We ran DFT-r2SCAN on an O atom (neighbours Ga at 1.81 Å (which has 4 O), Ga at 1.86 Å (4 O), In at 2.12 Å (6 O); 2.06 Å from the defect) at an O vacancy (charge +2; the missing O was bonded to 1 In and 2 Ga; nearest metals Ga at 2.3 Å, Ga at 2.4 Å, In at 2.6 Å, Zn at 2.8 Å and Ga at 3.1 Å) in amorphous In-Ga-Zn oxide (In:Ga:Zn = 2:3:1) (remark: such values missed their lab check; a learned potential made the glass; includes a lasting rearrangement of the glass) and found that its ¹⁷O QCC (C_Q) is 5.00 MHz and its asymmetry parameter of the nuclear quadrupole interaction is 0.51.
We ran LAK on r2SCAN geometries on an O atom (neighbours Ga at 1.83 Å (which has 4 O), Ga at 1.89 Å (4 O), In at 2.18 Å (4 O); 3.29 Å from the defect) at interstitial H (charge -1; as H on metal; nearest metals In at 1.8 Å, Ga at 2.5 Å, Ga at 2.7 Å, Ga at 2.9 Å and Ga at 3.0 Å) in amorphous ternary oxide containing indium and gallium in a mole ratio of 1 to 5 (remark: such values missed their lab check; a learned potential made the glass; usually not the lowest form at this charge) and found that its ¹⁷O QCC (C_Q) is 4.46 MHz and its asymmetry parameter of the nuclear quadrupole interaction is 0.80.
When an O atom (bonded to 3 Ga at 1.87 to 1.99 Å) in amorphous In-Ga-Zn-O (In:Ga:Zn = 1:4:1) (quenched structure 3, no defects) is calculated with DFT-r2SCAN (remark: such values missed their lab check; a learned potential made the glass), the ¹⁷O QCC (C_Q) is 6.14 MHz and the asymmetry parameter of the nuclear quadrupole interaction is 0.27.
When an O atom (bonded to 2 In and 1 Ga; 3.00 Å from the defect) at interstitial H (charge -1; as H on metal; nearest metals In at 1.8 Å, In at 2.0 Å, Ga at 2.7 Å, In at 3.5 Å and In at 3.6 Å) in amorphous In-Ga oxide (In:Ga = 2:1) is calculated with DFT-r2SCAN (remark: such values missed their lab check; a learned potential made the glass; usually not the lowest form at this charge; includes a lasting rearrangement of the glass), the ¹⁷O QCC (C_Q) is 4.80 MHz and the asymmetry parameter of the nuclear quadrupole interaction is 0.17.
When an O atom (bonded to 4 Zn; 2.82 Å from the defect) at an O vacancy holding one H (charge +1; as H on metal; the missing O was bonded to 1 Ga and 3 Zn; nearest metals Ga at 1.8 Å, Zn at 2.0 Å, Zn at 2.3 Å, Zn at 3.1 Å and Ga at 3.4 Å) in amorphous Ga-Zn oxide (Ga:Zn = 1:2) is calculated with DFT-r2SCAN (remark: such values missed their lab check; a learned potential made the glass; includes a lasting rearrangement of the glass), the ¹⁷O QCC (C_Q) is 1.31 MHz and the asymmetry parameter of the nuclear quadrupole interaction is 0.79.
We ran HSE06 on r2SCAN geometries on an O atom (of a hydroxyl; neighbours Ga at 1.86 Å (which has 5 O), Ga at 1.93 Å (5 O); H at 0.994 Å; 0.99 Å from the defect) at interstitial H (charge -1; as a hydroxyl; nearest metals Ga at 2.4 Å, Ga at 2.4 Å, Ga at 2.7 Å, Zn at 2.8 Å and Ga at 3.1 Å) in amorphous ternary oxide containing gallium and zinc in a mole ratio of 2 to 1 (remark: such values missed their lab check; a learned potential made the glass; metals trap two of the electrons; includes a lasting rearrangement of the glass) and found that its ¹⁷O QCC (C_Q) is 6.08 MHz and its asymmetry parameter of the nuclear quadrupole interaction is 0.73.
We ran LAK on r2SCAN geometries on an O atom (bonded to 2 In and 1 Ga; 3.72 Å from the defect) at interstitial H (charge +1; as a hydroxyl; nearest metals Ga at 2.5 Å, In at 2.5 Å, In at 2.6 Å, In at 2.6 Å and In at 3.1 Å) in amorphous ternary oxide containing indium and gallium in a mole ratio of 3 to 1 (remark: such values missed their lab check; a learned potential made the glass) and found that its ¹⁷O QCC (C_Q) is 3.93 MHz.
When an O atom (bonded to 2 In and 2 Zn; 2.75 Å from the defect) at an O vacancy (charge 0; the missing O was bonded to 3 In and 2 Zn; nearest metals Zn at 1.6 Å, In at 1.9 Å, In at 2.4 Å, Zn at 2.4 Å and In at 2.7 Å) in amorphous ternary oxide containing indium and zinc in a mole ratio of 1 to 2 is calculated with LAK on r2SCAN geometries (remark: such values missed their lab check; a learned potential made the glass; includes a lasting rearrangement of the glass), the ¹⁷O QCC (C_Q) is 1.55 MHz.
We ran HSE06 on r2SCAN geometries on an O atom (bonded to 1 In and 2 Ga; 3.46 Å from the defect) at an O vacancy (charge +2; the missing O was bonded to 2 In and 1 Zn; nearest metals In at 2.3 Å, In at 2.5 Å, Zn at 2.8 Å, Ga at 2.9 Å and Ga at 3.0 Å) in amorphous In-Ga-Zn-O (In:Ga:Zn = 2:1:3) (remark: such values missed their lab check; a learned potential made the glass) and found that its ¹⁷O QCC (C_Q) is 4.97 MHz.
We ran DFT-r2SCAN on an O atom (bonded to 3 In and 1 Zn; 2.88 Å from the defect) at an O vacancy (charge 0; the missing O was bonded to 3 In and 1 Ga; nearest metals Ga at 1.5 Å, In at 2.2 Å, In at 2.2 Å, In at 2.8 Å and In at 3.6 Å) in amorphous In-Ga-Zn-O (In:Ga:Zn = 10:1:1) (remark: such values missed their lab check; a learned potential made the glass; the structure isn't a minimum in HSE06; includes a lasting rearrangement of the glass; the sign means little, as η is near 1) and found that its ¹⁷O QCC (C_Q) is -3.02 MHz and its asymmetry parameter of the nuclear quadrupole interaction is 0.94.
When an O atom (bonded to 3 Ga; 3.70 Å from the defect) at interstitial H (charge -1; as a hydroxyl; nearest metals Ga at 2.4 Å, Ga at 2.6 Å, In at 2.6 Å, Ga at 2.7 Å and In at 3.0 Å) in amorphous ternary oxide containing indium and gallium in a mole ratio of 1 to 2 is calculated with HSE06 on r2SCAN geometries (remark: such values missed their lab check; a learned potential made the glass; metals trap two of the electrons, and in HSE06 such forms are almost never as stable as charge +1), the ¹⁷O QCC (C_Q) is 6.32 MHz.
We ran HSE06 on r2SCAN geometries on an O atom (bonded to 2 In and 2 Ga at 1.93 to 2.22 Å) in amorphous ternary oxide containing indium and gallium in a mole ratio of 1 to 1 (quenched structure 6, no defects) (remark: such values missed their lab check; a learned potential made the glass; the sign means little, as η is near 1) and found that its ¹⁷O QCC (C_Q) is 2.01 MHz.